DFT results

When monoclinic P21/c ZrO$_2$ with 12.5% cation-site Yb doping and 3.12% of O sites vacant for charge compensation (cell and ions relaxed to zero stress, single Zr$_{28}$Yb$_4$O$_{62}$ SQS cell) is calculated with HSE06 hybrid DFT (remark: not checked against measurements; 4f levels left out), the calculated band gap (counting any defect levels) is 4.96 eV.

When the dissociative attachment process e + BH$_3$(OH$_2$) → H⁻ + BH$_2$(OH$_2$) in the gas phase is calculated with r2SCAN-D4//ωB97X-D3(BJ) (remark: not checked against measurements), the 0 K thermochemical limit for the reaction is 3.49 eV.

We ran PBE0-D3(BJ)/SMD//B3LYP-D4 on the H$_2$SO$_4$-promoted aqueous-phase hydrolysis of the Si-O linkage in the SiF$_3$-OSiH$_3$ cluster representing SiO$_2$ (with 3 extra water molecules treated explicitly, 1 mol L⁻¹ preassembled etchant, via an associative pathway) (remark: this method missed its lab check) and found that its free energy of activation ΔG$_{act}$ (25 °C, max. rise from reactants or any prior minimum) is 50.7 kJ mol⁻¹ and its log10 of the pseudo-first-order Eyring rate constant per bond in s⁻¹ at 25 °C and 1 mol/L preassociated etchant is 3.9.

We ran r2SCAN with HSE06 band edges on an Al interstitial defect in cubic TiSrO$_3$ [Pm-3m, no. 221] (remark: a further charge may be stable; a lower state may be missing) and found that its maximum stable charge state, q$_{max}$ is 3 e and its lowest stable charge state is 0.00 e.

We ran ωB97M-V//r2SCAN+rVV10 on TaCl$_5$ on amorphous InGaZnO$_4$ with 6.9 OH/nm² (coverage 0.86 per nm², reacted: split into TaCl4 (on In and O) and Cl (on Ga), 1 Ta-Cl bond opened) (remark: not checked against measurements; one small patch, and a learned potential made the glass; the surface is metastable, as it has a lower form; other products may be lower) and found that its ΔE$_{ads}$, reactive, from the gas phase (exothermic < 0) is -3.47 eV.

We ran optB88-vdW//r2SCAN+rVV10 on the reaction O-H* + HfCl4 → O-HfCl3* + HCl at a full inhibitor layer of 1,3-diisopropylimidazol-2-ylidene (bound by IiPr + H* → C9H17N2*; 0.7 per nm²) on a-SiO$_2$ with an OH site density of 4.1 sites/nm² (A = 1.45 nm² per cell) (remark: not checked against measurements; one patch of a glass that a learned potential made; the slab has a lower form) and found that its apparent activation energy relative to the separated reactants is -1.28 eV, its activation barrier relative to the adsorbed state is 1.08 eV, its inhibitor-induced shift in transition-state energy (inhibited minus uninhibited surface, each at its best site) is -0.59 eV, its reaction energy to the adsorbed products, relative to the separated reactants is -2.19 eV and its E(separated products) − E(separated reactants) is -1.78 eV.

When a suspended (111)-oriented film, 1.1 nm in thickness, of cubic Rh [Fm-3m, no. 225] (slab of 5 atomic layers, ordered F adlayer (8 atoms/nm²) on the top surface, 300 K, transport along [10-1]) is calculated with RPBE on rescaled r2SCAN geometries (remark: not checked against measurements; for the clean film: functionals differ widely on its moments), the fraction of the adsorbate-free film's ballistic conductance along the same lattice direction is 0.803.

When the elementary step C$_2$H$_4$* → 2CH$_2$* on the W(110) surface is calculated with r2SCAN+rVV10//rev-vdW-DF2 (remark: not checked against measurements), the reaction energy with each species adsorbed separately is -0.46 eV.

We ran transition-state theory on RPBE//r2SCAN+rVV10 on the etch step (*Si)2SiBr2 + HBr(g) → (*Si)SiBr3 + *SiH (HBr breaking the Si-Si back bond; once the site has reacted with 1 HBr) on Si(100)-(2×1) surface with every surface dimer terminated by one Br per atom (surface area of 1.18 nm² per cell) (remark: r2SCAN+rVV10 missed its lab check on barriers; a lower path may exist; includes the strain of a crowded layer) and found that its common logarithm of the reaction frequency per free site in s⁻¹ at 25 °C, gas supplied at 1 Torr is -40.2, its common logarithm of the reaction frequency per free site in s⁻¹ at 250 °C, gas supplied at 1 Torr is -22.0 and its common logarithm of the reaction frequency per free site in s⁻¹ at 600 °C, gas supplied at 1 Torr is -12.2.

When an O atom (bonded to 1 Ga and 3 Zn; 2.60 Å from the defect) at an O vacancy (charge +2; the missing O was bonded to 1 Ga and 3 Zn; nearest metals Ga at 2.1 Å, Zn at 2.2 Å, Zn at 2.4 Å, Zn at 3.1 Å and Zn at 3.1 Å) in amorphous gallium zinc oxide with an atomic Ga:Zn ratio of 1:2 is calculated with LAK on r2SCAN geometries (remark: such values missed their lab check; a learned potential made the glass), the nuclear quadrupole coupling constant C_Q of ¹⁷O is -2.98 MHz.

When gaseous AlMe2F (name: fluorodimethylaluminium) is calculated with ωB97M-V//ωB97X-D3(BJ) (remark: the ion is at best metastable), the RMS radius of the excess-electron orbital in the relaxed anion is 2.5 angstrom.

We ran r2SCAN meta-GGA on fcc Cu(110) with a N coverage of 7.4 atoms/nm², randomly deposited and annealed (mean value from 2 model surfaces, 108 Å² per periodic surface cell) and found that its mean Cu-N bond length between added atoms and substrate is 1.90 angstrom.

When Cr on the Al site in rhombohedral AlF$_3$ is calculated with r2SCAN meta-GGA, the Cr local moment for q = 0 (PAW sphere) is 2.66 μB and the Cr local moment for q = -1 (PAW sphere) is 3.46 μB.

When the gas-phase dissociation MoCl3Br2⁻ → MoCl2Br2 + Cl⁻ is calculated with ωB97M-V//ωB97X-D3(BJ) (remark: not checked against measurements), the dissociation energy at 0 K is 2.56 eV.

When CH$_3$C* dissociation into CH$_3$* and C* on the Al/Ni-terminated NiAl(110) surface is calculated with RPBE//rev-vdW-DF2 (remark: not checked against measurements), the reaction energy with each species adsorbed separately is 0.91 eV.

When the etch step *AlCl + *Cl → AlCl2(g) (the Al is an adatom, and takes Cl from the terrace) on Cl-covered RuAl(110) (1.0 Cl/nm² on the terrace) (surface area of 1.00 nm² per cell) is calculated with RPBE//r2SCAN+rVV10 (remark: not checked against measurements; its electronic state is in doubt; r2SCAN+rVV10's magnetism here may be an artefact), the ΔE$_{rxn}$ (to adsorbed products) is 0.12 eV.

We ran ωB97M-V//ωB97X-D3(BJ) on the dissociative attachment process e + IrCl(CO) → Cl⁻ + Ir(CO) in the gas phase (remark: not checked against measurements) and found that its 0 K thermochemical limit for the reaction is -0.08 eV.

When the transition state of the gas-phase silylation VOCl3 + SiH4 → VO(SiH3)Cl2 + HCl (singlet path) is calculated with ωB97X-D3(BJ), the absolute frequency of the imaginary mode is 501 cm⁻¹, the additional inter-reactant V–H bond distance is 1.96 angstrom, the Mayer bond order of the additional V–H bond between the two reactants is 0.17, the additional inter-reactant Cl–Si bond distance is 2.81 angstrom, the Mayer bond order of the additional Cl–Si bond between the two reactants is 0.16 and the Hirshfeld charge of the first reactant fragment is -0.13 e.

We ran RPBE on rescaled r2SCAN geometries on one sulfur atom captured by a single vacancy in cubic Pd [Fm-3m, no. 225] (S in 8-fold Pd coordination) (remark: not checked against measurements; run without spin, though r2SCAN would give the crystal moments) and found that its vacancy trapping energy of interstitial sulfur neglecting zero-point energy (positive when trapping is favorable) is 1.09 eV and its vacancy trap binding energy for the sulfur interstitial (attraction positive, r2SCAN ZPVE included) is 1.13 eV.

We ran r2SCAN-D4//ωB97X-D3(BJ) on the gas-phase dissociative ionization e⁻ + BMe2(NCO) → BMe2⁺ + NCO + 2 e⁻ (remark: not checked against measurements) and found that its 0 K thermochemical limit for the reaction is 11.74 eV.

We ran DD-r2SCAN on the B-B pair (B$_\text{Mg}$–B$_\text{Mg}$) in rocksalt MgO (lowest-energy configuration for each charge state) (remark: not checked against measurements) and found that its charge-state transition level (0/2+) referenced to the VBM is 4.84 eV, its pressure coefficient of the (+2/0) transition level relative to the valence band maximum is -9 meV/GPa and its rate of change with pressure of E$_C$ − E$_T$ for the (+2/0) level is 74 meV/GPa.

We ran PBE0-D3(BJ)//ωB97X-D3(BJ) on gaseous Mo(NtBu)2Br⁻ (singlet, anion of: bromobis(tert-butylimido)molybdenum) and found that its singlet–triplet splitting ΔE$_{ST}$ (triplet minus singlet, no ZPE) is 0.07 eV.

We ran DD-PBE0 on nitrogen substituting for oxygen in amorphous indium gallium zinc oxide (In:Ga:Zn = 3:1:1) (O site, originally CN = 3 with r(O–In) = 2.06, 2.06, 2.17 Å) (remark: a learned potential made the glass; not checked against measurements, and a related check on crystals missed; a single hole may be bound too weakly; one site in one model) and found that its correlation energy U including structural relaxation is 0.14 eV.

We ran HSE06 ΔSCF on r2SCAN+rVV10 geometries on a surface Hf atom (bonded to 6 O, and to S of the adsorbate; 1.3 Å below the adsorbate-free surface's top heavy atom) beside reacted H2S (split into SH (on Hf) and H (on O)) on clean m-HfO$_2$(-111) (θ = 0.76 nm⁻²) (remark: its lab check passed, but had no case like this; its calibration, in a metal, may not carry over; other products may be lower; less sure for a transition metal in a compound) and found that its E$_B$(Hf 4f7/2) (adsorbate-free surface E$_{vac}$ = 0, calibrated to one experimental line) is 21.42 eV.

When the gas-phase dipolar dissociation e⁻ + [NbCl$_5$]2 → NbCl$_5$⁺ + NbCl$_5$⁻ + e⁻ is calculated with B2GP-PLYP-D3(BJ)//ωB97X-D3(BJ) (remark: not checked against measurements), the 0 K thermochemical limit for the reaction is 7.93 eV.

We ran HSE06+rVV10 on r2SCAN+rVV10 geometries on one Cd atom on free-standing graphene with a single C vacancy whose 3 rim atoms are replaced by N (remark: not checked against measurements) and found that its through-plane migration barrier across the sheet from the landing site is 4.77 eV.

When the aqueous-phase conversion of [SiO(OH)$_3$]⁻ to [Si(C$_2$H$_2$O$_3$)(OH)$_3$]⁻ by C$_2$H$_4$O$_3$ with release of H$_2$O (ligand, in any protonation state: glycolate) is calculated with ωB97M-V/SMD//B3LYP-D4 with 12 explicit outer waters plus a DLPNO-CCSD(T) correction found without them (remark: not checked against measurements, and ωB97M-V/SMD's mean absolute error on binding constants is 1.8 log units), the log K$_{eq}$ at 25 °C is 4.7.

When the reaction Ir(cod)Cp(g) + 7/6 HCHO(g) → Ir(s) + 17/6 CpH(g) + 7/6 H2O(g) (cod: 1,5-cyclooctadiene) is calculated with r2SCAN+rVV10//rev-vdW-DF2 (remark: this method missed its lab check, putting depositions too far uphill), the reaction energy (electronic) is 0.06 eV, the thermodynamic driving force as ΔG of reaction at 200 °C, each gas at 1 bar is -1.66 eV, the thermodynamic driving force as ΔG of reaction at 300 °C, each gas at 1 bar is -1.99 eV and the thermodynamic driving force as ΔG of reaction at 400 °C, each gas at 1 bar is -2.32 eV.

When polar orthorhombic (Pca21) Hf$_{0.5}$Zr$_{0.5}$O$_2$ with La on 6.25% of the cation sites and compensating vacancies on 1.56% of the O sites ((111) film, biaxial strain ε = 0%, one Hf$_{15}$Zr$_{15}$La$_2$O$_{63}$ quasirandom cell, lowest-lying unconstrained +P to −P path found, 32 f.u.) is calculated with GGA-PBEsol (remark: not checked against measurements), the energy barrier for polarization reversal is 42.3 meV per formula unit.

We ran r2SCAN+rVV10 on Gd/Nb co-doped tetragonal HfO$_2$ (P42/nmc) with 12.5% Gd and 12.5% Nb on the cation sites (cell and ions relaxed to zero stress, single Hf$_{24}$Gd$_4$Nb$_4$O$_{64}$ SQS cell) (remark: not checked against measurements; 4f levels left out) and found that its calculated band gap (counting any defect levels) is 3.66 eV.

We ran RPBE on rescaled r2SCAN geometries on the H-O interstitial pair in tetragonal Cu-Al compound CuAl$_2$ [I4/mcm, no. 140] (theta-phase structure, 96 sites per supercell, 1.04 Å from each other, 2 bridging host atoms, aluminum coordination 3-fold at H and 3-fold at O) (remark: not checked against measurements) and found that its binding energy (positive for attraction) is -1.464 eV.

We ran GGA-PBEsol on randomly located molybdenum vacancy defects (V_Mo) in cubic Mo-Al compound Mo$_3$Al [Pm-3n, no. 223] (concentration 8% on the molybdenum sublattice, 6.2 per 100 sites overall) and found that its mass density is 8.31 g/cm^3 and its volume change relative to the perfect crystal with the same number of lattice sites (uncertainty at least 0.5 percentage points) is -1.7 %.